Computed values

Compound  Space group  Functional  Magnetic moment [Bohr magnetons per atom]
BaNa$_{2}$H$_{3}$Br  I4mm  r²SCAN  0.00
AlTcSc$_{2}$  Fm-3m  PBE  0.00
CaLiSi$_{2}$  Pnma  r2SCAN+rVV10  0.00
PtW$_{3}$  Pm-3n  r²SCAN  0.00